Sr4ZrTi3O12 [P4/mmm, No. 123] by r2SCAN meta-GGA => convex hull distance ΔE_hull 34 meV per atom, atomization energy per atom 6.51 eV atom⁻¹, calculated density 5.14 g/cc